Computed values

rock salt HfN, spin-orbit: if heavy
functional: the bands' velocities (r2SCAN, with PBEsol's spin-orbit correction)
r²SCAN intraband plasma frequency with spin-orbit coupling correction, if any: 9.17 eV